First-principles data

At the ensemble Monte Carlo (on r2SCAN's valleys corrected by HSE06) level, P3Sr in C2/m shows a drop in electron drift velocity from its peak to its value at twice the peak field at 600 K of 9 %, a peak electron drift velocity at 600 K of 0.618 10⁷ cm/s, an electric field to reach 90% of the maximum electron drift velocity at 600 K of 90 kV/cm, a Monte Carlo electron mobility along the field at 600 K of 100 cm2/V·s, an average electron energy at 100 kV/cm and 600 K of 0.205 eV and an electron ⟨v⟩ over the first 50 nm travelled at F = 100 kV/cm and T = 600 K of 0.63 10⁷ cm/s.